crystal & space group & case & functional & remark & result & measured \\
\hline
rhombohedral Bi$_{2}$FeLaO$_{6}$ & R3 & substitutional Ge impurity at the Bi site (6-fold site), 1/6 substitution & GGA-PBEsol & - & net spin moment of the cell 14 μB; largest spin moment on one atom 3.674 μB & - \\
ScCu2InO4 & C2/m & (010) surface, 6.5 Å film & PBEsol+U & - & calculated smallest direct gap 1.123 eV & - \\
(11$\bar{2}$0)-oriented rhombohedral PbSSeSn surface & R3m & thickness t = 12.8 Å & GGA-PBE & - & calculated band gap 0.9 eV & - \\
(001)-oriented monoclinic Al$_{2}$CoNi surface & P2$_{1}$ & thickness t = 4.6 Å & MEAM (force field) & - & surface energy 1.4 J/m² & - \\
(11$\bar{2}$0)-oriented trigonal ordered Ga$_{0.5}$Al$_{0.5}$N surface & P3m1 & thickness t = 6.3 Å & MACE-MPA-0+D3(BJ) (machine-learned potential) & - & surface energy 2.2 J/m² & - \\
ZrGeO4 & I-4m2 & (100) surface, 7.6 Å film & rigid-ion Morse (force field) & - & surface energy 1.8 J/m² & - \\
rhombohedral ordered In$_{0.5}$Ga$_{1.5}$O$_{3}$ & R3 & substitutional Al impurity at the Ga site (site 3 of 3), 1/12 substitution & DFT-LDA & doubtful: it includes the strain energy of another functional's geometry & substitution energy -2.9 eV & - \\
monoclinic ordered PdTe$_{0.5}$Se$_{1.5}$ & P2$_{1}$ & - & GGA-PBE & doubtful & mean electronic relative permittivity 14.30; long-wavelength refractive index (mean over directions) 3.782 & - \\
thortveitite (O$_{7}$Sc$_{2}$Si$_{2}$) & - & (110) slab, thickness t = 5.0 Å & rigid-ion Morse (force field) & - & surface energy 1.2 J/m² & - \\
hexagonal AlCo & P$\bar{6}$m2 & substitutional Fe impurity at the Co site, 1/18 substitution & GGA-PBEsol & doubtful & net spin moment of the cell 9.789 μB & - \\
monoclinic Co$_{2}$NiS$_{2}$Sn$_{2}$ & C2/m & - & GGA-PBEsol & - & density of states within about 0.4 eV of the Fermi level 0.665 states/eV per atom; spin polarisation near the Fermi level 0.23 %; largest spin moment on one atom 0.064 μB; energy of mixing from Ni3Sn2S2 and Co3Sn2S2 in the R-3m structure 16.25 meV/atom & - \\
orthorhombic Al$_{3}$As$_{2}$GaSb$_{2}$ & Amm2 & neutral As on the Al site (site 2 of 2), 32-atom simulation cell, with respect to the elemental phases & PET-OMat-S (machine-learned potential) & - & formation energy 1.5 eV & - \\
B2 MnPd & - & - & GGA-PBE & - & density of states within about 0.4 eV of the Fermi level 0.592 states/eV per atom; largest spin moment on one atom 3.899 μB & MnPd (P4/mmm): ordered moment 4.4 μB (for Mn, neutron diffraction) \\
monoclinic ordered Hf$_{0.5}$Ti$_{0.5}$O$_{2}$ & P2$_{1}$ & neutral O-site vacancy (site 1 of 4), 24-atom simulation cell, with respect to the elemental phases & GGA-PBEsol & - & formation energy 5.7 eV & - \\
CeLaTe6 & Amm2 & sheet, 1 layer & PBE+D3(BJ) & - & largest spin moment on one atom 0.547 μB & - \\
HfZr2TiO8 & I-42m & - & rev-vdW-DF2 & - & calculated band gap 3.4 eV & - \\
rhombohedral HgPbTe$_{2}$ & R3m & isolated sheet, 2 monolayers & PBE+D3(BJ) & - & mean electron effective mass 0.06 electron masses & - \\
trigonal CdHgS$_{3}$Zn & P3m1 & - & MACE-MPA-0 (machine-learned potential) & without LO-TO splitting & highest zone-center phonon frequency 301 cm⁻¹ & - \\
Cd4Zn2SSe5 & P1 & - & Stillinger-Weber (force field) & - & volume 25 Å³ per atom & - \\
rhombohedral Al$_{2}$As$_{5}$Ga$_{2}$In & R3m & - & PET-OMAD-S (machine-learned potential) & - & bulk modulus 62 GPa & - \\
monoclinic CdHgI$_{8}$Mg$_{2}$ & Pm & - & PBE0 & - & calculated band gap 3.6 eV & - \\
AlAs & I-4m2 & Se substituting for As, under -1% of biaxial strain in the (001) plane, 1 in 27 & GGA-PBEsol & - & lattice constant a 3.974 Å; lattice constant c 5.748 Å; mean distance from the doped site to its 4 nearest neighbours 2.539 Å; change in volume per atom -0.038 % & - \\
LiZrTa & P63/mmc & (10-10) surface, 12.4 Å film & optB88-vdW & - & density of states within about 0.2 eV of the Fermi level 1.051 states/eV per atom & - \\
(11$\bar{2}$0)-oriented rhombohedral AlInNSb surface & R3m & thickness t = 7.7 Å & DFT-LDA & - & ionization potential 4.7 eV & - \\
orthorhombic Al$_{3}$Zr$_{4}$ & Cmmm & neutral Zr-site vacancy (8-fold site), 28-atom host supercell, Al-rich regime & rSCAN & doubtful: it includes the strain energy of another functional's geometry & formation energy 1.7 eV & - \\
monoclinic Ge$_{2}$O$_{6}$Sn & C2/c & - & HSE & - & calculated widest gap near the Fermi level 4.224 eV; calculated gap between filled and empty levels 4.224 eV & - \\
(100)-oriented orthorhombic ordered NiGe$_{0.5}$Si$_{0.5}$ surface & Pmn2$_{1}$ & thickness t = 10.2 Å & AM05 & - & work function 4.4 eV & - \\
(11$\bar{2}$0)-oriented trigonal ordered Cs$_{0.5}$K$_{0.5}$Br surface & P$\bar{3}$m1 & thickness t = 7.1 Å & HSE06@PBE & - & electron affinity 1.3 eV & - \\
BaNiS2 & P4/nmm & - & vdW-DF-cx & - & density of states within about 0.2 eV of the Fermi level 0.460 states/eV per atom & - \\
(100)-oriented D022 Al$_{3}$Ti surface & - & thickness t = 7.6 Å & GGA-PBE & - & work function 4.3 eV & - \\
monoclinic AlGa$_{3}$In$_{2}$Sb$_{6}$ & Cm & - & GGA-PBE & - & calculated band gap 0.0 eV & - \\
(001)-oriented monoclinic Co$_{4}$Ru surface & C2/m & thickness t = 15.8 Å & r²SCAN & doubtful: it includes the strain energy of another functional's geometry & surface energy 2.8 J/m² & - \\